With MACE-MPA-0 (machine-learned potential), we obtain for monoclinic AgAl₇ [P2/m] (remark: without LO-TO splitting) an ω_max(Γ) of 259 cm^-1.
Calculations on Hg3Zn2S5 [Imm2] with DFT-PBEsol (remark: doubtful: the gap is so narrow that the bands may be inverted) yield a hole effective mass (harmonic mean over directions) of 0.103 m₀.
With DFT-PBEsol, we obtain for monoclinic RbPCl₆ [C2/m] a hole effective mass (harmonic mean over directions) of 1.454 m₀, a Hill shear modulus of 3.08 GPa, a Young's modulus (Voigt–Reuss–Hill average) of 8.20 GPa, a Poisson's ratio (Voigt–Reuss–Hill average) of 0.330 and a polycrystalline longitudinal elastic wave velocity v_l of 2.244 km s⁻¹.
Calculations on triclinic SbI₃Br₂Cl₆ [P1̄] with r2SCAN+D3(BJ) (remark: without LO-TO splitting) yield an ω_max(Γ) of 356 cm^-1.
With PET-OMat-S (machine-learned potential), we obtain for tetragonal Cr₂Zn [I4/mmm] (remark: not the ground state; without LO-TO splitting) an ω_max(Γ) of 248 cm^-1.
With PET-MAD-S 1.6+D3(BJ) (machine-learned potential), we obtain for tetragonal Rb₂AgCl₇ [I4/mmm] a V/N of 29.4 A^3/atom.
Calculations on tetragonal Be₂CdPbSe₄ [I4̄] with PET-OMat-S (machine-learned potential) (remark: without LO-TO splitting) yield an ω_max(Γ) of 452 cm^-1.
With DFT-PBEsol, we obtain for monoclinic LiCuGa₂Se₂S₂ [C2] (+1.2% equibiaxial strain in (010)) a V/N of 20.6 A^3/atom.